DFT results

Compound  System  Functional  Remark  net GPC (Nb, 200 °C) [atoms/nm²]  net GPC (Si, 200 °C) [atoms/nm²]
NbCl5/Si2Cl6/H2 thermal ALD of NbSi2 (dosed in that order) on Si-terminated NbSi2(10-12)  doses: 10 Pa for 2 s then 100 Pa for 10 s then 100 Pa for 10 s, with 5 s purges  a mean-field microkinetic model on rev-vdW-DF2 (worse than guessing on published processes)  this model missed its lab check; some by-products' volatility is assumed; saturation is unsure, as dense layers rebuild the surface; etching; that may be false, as this functional puts deposition too far uphill  -1.9  -3.8